{"formula": "amorphous hafnium lanthanum oxynitride (Hf0.54La0.46O1.423N0.232)", "xc": "DFT (r2SCAN)", "remark": "a learned potential made the glass", "static dielectric constant": 22.3}